Calculated properties

Compound, Symmetry, System, measured, Theory, Remark, Result
α-cristobalite SiO2, P4_12_12, -, "a = 4.97, c = 6.93 Å (low cristobalite)", LDA, -, lattice parameter a 4.922 angstrom; c 6.825 angstrom
TaNbN2, Imm2, -, -, HSE06, -, theoretical bandgap energy 0.9 eV
ZnSiN2(11-20) surface, R3m, 6.1 Å thin film, -, PET-OMAD-S (machine-learned potential), -, surface energy per unit area 1.2 J/m^2
WSSe, Imm2, "two-dimensional crystal, number of layers: 2", -, r2SCAN+rVV10, doubtful, electron effective mass 0.62 m₀
AgCu2Sn, Pmmn, -, -, PET-MAD-S 1.6 (machine-learned potential), -, ΔEf 0.1 eV/atom
Ta2PdS6, C2/m, "two-dimensional crystal, 1 ML", -, PBE+D3(BJ), -, ΔEf -0.9 eV/atom
A15 Nb3Al, Pm-3n, "W substituting for Nb, 1 in 24", -, PBEsol, -, substitution energy E_sub 0.2 eV
ThPd(001) surface, Pnma, 11.6 Å thin film, -, r2SCAN+SOC, -, workfunction 3.0 eV